Computed values

1. CuAl5S8 (F-43m, no. 216): PBEsol, with the gap widened to HSE06's ε_∞ (scissor-corrected to the HSE06 gap) 6.1, static permittivity ε_s (HSE06-corrected band gap) 10.3
2. MgSb2Se4 (Cmc21, no. 36): HSE06 calculated band gap 1.64 eV
3. Pb(OH)Cl (C2/m): r2SCAN+rVV10 ρ_calc 6.25 g/cm^3, decomposition energy ΔE_d (compound minus competing phases) -32 meV/atom, atomisation energy per atom 3.73 eV/atom; vs experiment: density = 6.2 g/cm³ (paralaurionite)
4. ErRh2CuB (P4/mmm, no. 123): r²SCAN (remark: 4f levels left out) calculated band gap 0.00 eV
5. Cu2CoSiO5 (C2/c): r2SCAN+U incompressibility 94 GPa
6. GeSiO4 (I-4, no. 82): r²SCAN ε_∞ (r2SCAN) 2.37
7. Mg2ZnTe3 (Cmc21, no. 36), temperature: 300: Boltzmann equation in r2SCAN mean phonon thermal conductivity at room temperature calculated with the r2SCAN functional 9.7 W m-1 K-1, smallest principal value of the lattice thermal conductivity tensor at room temperature from the Boltzmann transport equation with r²SCAN 8.80 W m-1 K-1, lattice thermal conductivity anisotropy ratio κ_max/κ_min at room temperature (BTE, r2SCAN) 1.21, average frequency-normalised phonon linewidth at room temperature (Boltzmann transport, r2SCAN) 1.00 %, proportion of κ_L due to wave-like phonon tunnelling at room temperature (Boltzmann equation, r2SCAN) 1.00 %
8. In7Te10 (R32, no. 155): r2SCAN+rVV10 with the gap of HSE06, with independent particles largest principal value of the long-wavelength refractive index n_∞ 2.93, single-oscillator energy E_0 3.9 eV